{"formula": "CH3CCHC(CH3)O(ads) → CH3CCHC(CH2)O(ads) + H(ads) on the Mo(110) surface", "xc": "harmonic transition-state theory on r2SCAN+rVV10//rev-vdW-DF2", "remark": "the same calculation in rev-vdW-DF2 missed its lab check on barriers", "log10 k_fwd (s⁻¹) at 200 °C": 8.3, "log10 k_fwd (s⁻¹) at 300 °C": 9.1, "log10 k_fwd (s⁻¹) at 400 °C": 9.6, "log10 of the site-normalized backward rate constant in s⁻¹ at unit coverages, 300 °C": 2.6}
{"formula": "reaction Ru(tmm)(CO)3* → Ru(CH2C(CH)CH2)(CO)3* + H* on Ru(10-11)", "case": "tmm: trimethylenemethane", "xc": "harmonic transition-state theory on r2SCAN+rVV10//rev-vdW-DF2", "remark": "the same calculation in rev-vdW-DF2 missed its lab check on barriers", "log10 k_fwd (s⁻¹) at 200 °C": 8.6, "log10 k_fwd (s⁻¹) at 300 °C": 9.4, "log10 k_fwd (s⁻¹) at 400 °C": 10.0, "log10 of the site-normalized backward rate constant in s⁻¹ at unit coverages, 300 °C": 1.0, "log₁₀ of the surface reaction probability per collision from the gas phase at 300 °C": 0.0}